Computed values

With HSE06, we obtain for InAl3PAs3 in Pmm2 (-1.6% uniaxial strain along [001]) a calculated band gap of 1.97 eV.
Calculations on AsS2 in C2/m, no. 12 with rev-vdW-DF2 yield a calculated band gap of 0.70 eV.
With revTPSS, we obtain for W3TaS7Te in P3m1, no. 156 a calculated band gap of 0.00 eV.
With OFR2, we obtain for Au2Rb2SeS5 in C2, no. 5 (in the K2Au2SeS5 lattice) a calculated band gap of 1.73 eV.
With r2SCAN, we obtain for AgPt5Si in P4/mmm, no. 123 a calculated band gap of 0.00 eV.
With HSE06, we obtain for vanadium(III) fluoride in Pm-3m, no. 221 (90° spiral spin structure) (remark: doubtful: the cells may be in different spin or electronic states, so their differences needn't come from the stated change) a calculated band gap of 2.39 eV.
Calculations on SnCaSrP2 in Cmc2_1, no. 36 with r2SCAN yield a calculated band gap of 0.58 eV.
With r2SCAN, we obtain for WFeIr6 in P4/mmm a calculated band gap of 0.00 eV.
With PBEsol, we obtain for Pt12CuMnTa2 in I4/mmm, no. 139 ((001)-plane biaxial strain: +0.5%) a calculated band gap of 0.00 eV.
Calculations on GeC in P3m1 with DSH yield a calculated band gap of 2.86 eV.
With HISS, we obtain for TaHfSeTe3 in Pm, no. 6 ((001)-plane biaxial strain: -1%) a calculated band gap of 0.00 eV.
With r²SCAN+rVV10, we obtain for SnCr7 in Pm-3, no. 200 a calculated band gap of 0.00 eV.